DFT results

SrNiPt2Ga4 [R-3m] | DFT-r2SCAN | absorptive part of the interband relative permittivity at 0.5 eV 48 | absorptive part of the interband relative permittivity at 0.75 eV 51 | absorptive part of the interband relative permittivity at 1 eV 30 | absorptive part of the interband relative permittivity at 1.25 eV 19 | absorptive part of the interband relative permittivity at 1.5 eV 15 | absorptive part of the interband relative permittivity at 2 eV 15
KVSbI$_{6}$ [P312, no. 149] | r2SCAN+U+rVV10 | average QTAIM charge of K 0.83 e | average QTAIM charge of V 1.24 e | average QTAIM charge of Sb 1.08 e | average QTAIM charge of I -0.52 e
Rb2Ag2BaI6 [C2/m] | r2SCAN+rVV10 | average QTAIM charge of Rb 0.85 e | average QTAIM charge of Ag 0.33 e | average QTAIM charge of Ba 1.50 e | average QTAIM charge of I -0.64 e
FeTaNb$_{2}$Se$_{10}$ [Pm, no. 6] | r2SCAN+rVV10 | d$_{NN}$(Se–Se) 2.34 angstrom | nearest-neighbour Ta–Se distance 2.46 angstrom | nearest-neighbour Fe–Se distance 2.47 angstrom | nearest-neighbour Nb–Se distance 2.63 angstrom
Li$_{4}$Ni$_{3}$Ti$_{3}$Sn$_{2}$O$_{16}$ [P1, no. 1] | r2SCAN+U | E$_{f}$ -2.2 eV per atom
La$_{3}$Sc$_{2}$Zn$_{3}$ [Immm, no. 71] | DFT-r2SCAN | average Bader volume per La atom 26.6 Å³ | average Bader volume per Sc atom 20.3 Å³ | average Bader volume per Zn atom 28.8 Å³
ZrRh4Al5 [P4/mmm] | DFT-r2SCAN | shear modulus 100 GPa | E-modulus 253 GPa | Poisson's ratio 0.27 | crystallographic density D$_{x}$ 7.39 g/cm3 | bulk modulus B 179 GPa | universal elastic anisotropy index 0.25
TiTa$_{2}$Si$_{6}$ [C222, no. 21] | DFT-r2SCAN | interband ε$_{2}$ averaged over 800–2500 nm 20
RbKAu$_{2}$F$_{8}$ [I$\bar{4}$, no. 82] | DFT-r2SCAN | ab-plane effective electron mass 6.4 m_e
Ca$_{9}$Mn$_{2}$N$_{8}$ [Cm, no. 8] | DFT-r2SCAN | elastic stiffness C46 2.2 GPa
monoclinic EuO(OH) | DFT-r2SCAN | number of 5d electrons per europium atom in filled states 1.2 | centre of gravity of the occupied Eu 5d states with respect to the top of the valence band -2.90 eV | number of 4f electrons per europium atom in filled states 6.2 | centre of gravity of the occupied Eu 4f states with respect to the top of the valence band -1.11 eV | number of 2p electrons per oxygen atom in filled states 4.9 | centre of gravity of the occupied O 2p states with respect to the top of the valence band -2.70 eV
Cs2CdCl2F2 [I4/mmm] | DFT-r2SCAN | r2SCAN-calculated gap in the absence of spin-orbit effects 4.45 eV
LaYO$_{2}$Se [P2$_{1}$/m, no. 11] | DFT-r2SCAN | E$_{f}$ -3.4 eV per atom
C$_{12}$H$_{8}$N$_{2}$O$_{5}$ [C2/c, no. 15] | r2SCAN+rVV10 | electron effective mass for density of states calculations 5.2 m_e | effective density of states in the conduction band at room temperature 3e+20 per cm³ | splitting between the lowest and second-lowest conduction bands 0.00 eV | hole effective mass m$_{h}$* 3.1 m_e | hole DOS mass m$_{dh}$ 3.9 m_e | effective valence band density of states (300 K) 1.9e+20 per cm³
TmZnGa [P63/mmc] | DFT-r2SCAN | electronic density of states at the Fermi level N(E$_{F}$) 0.37 per eV per atom
Co2Pd4As3 [Amm2] | DFT-r2SCAN | absorption cross section per particle volume (C$_{abs}$/V) for a small sphere immersed in water, 400 to 700 nm 15 μm²/μm³ | absorption cross section per particle volume (C$_{abs}$/V) for a small sphere immersed in water, 700 to 1350 nm 4.7 μm²/μm³